First-principles data

## ZnCd4S2Se3 (R3m), -2% biaxial strain in the (0001) plane
r2SCAN+rVV10 results
volume per atom: 25 A^3/atom